monoclinic HfO2 in P21/c, Rh on Hf's site, net spin 0 μB at charge -1 and 1 μB at charge -2 by DD-r²SCAN => mass-weighted atomic displacement between the relaxed -1 and -2 charge states 2.66 amu^½ Å, largest atomic displacement between the -1 and -2 charge states 0.32 Å
Si, nitrogen–sulfur complex (N_i–S_Si), total magnetic moment 0 μB for q = +1 and 1 μB for q = 0 by HSE06 (remark: depends on the cell's size) => mass-weighted atomic displacement between the relaxed +1 and 0 charge states 0.54 amu^½ Å, largest atomic displacement between the +1 and 0 charge states 0.04 Å